First-principles data

Nb<sub>6</sub>C<sub>2</sub>N in P312 by HSE06 => bulk modulus 273 GPa
InAl<sub>3</sub>N<sub>2</sub>P<sub>2</sub> in Cm, at the lattice parameters of InAl<sub>3</sub>N<sub>2</sub>As<sub>2</sub> by LDA => density of states within about 0.2 eV of the Fermi level 0.070 states/eV per atom
Ta<sub>2</sub>W<sub>2</sub>Cu in C2/m by HSE06 (remark: without LO-TO splitting) => highest zone-center phonon frequency 181 cm-1
BaSrTe<sub>2</sub> in R-3m by r2SCAN => lowest optical phonon at the zone centre (negative if imaginary) 78.18 cm⁻¹, mean lattice thermal conductivity at 300 K 6.211 W/(m K), lattice thermal conductivity across the c axis at 300 K 6.157 W/(m K), lattice thermal conductivity along the c axis at 300 K 6.317 W/(m K), mean lattice thermal conductivity at 300 K with a single isotope of each element 6.414 W/(m K)
ScZrAu6 in P4/mmm, on the lattice of ScZrRh6 by PBEsol => phonon-limited resistivity at 300 K 41 μΩ cm
Sn2VS3Se3 in P3m1, at 1 GPa by PBEsol+SOC => density of states within about 0.2 eV of the Fermi level 0.355 states/eV per atom, largest spin moment on one atom 1.272 μB, largest orbital moment on one atom, in size 0.024 μB
RbKCaSnO4 in P2/m by PBEsol => mean electronic relative permittivity 3.743, long-wavelength refractive index (mean over directions) 1.935
AgZn2GaTe4 in I-42m by SG4 => lowest optical phonon at the zone centre (negative if imaginary) 37.78 cm⁻¹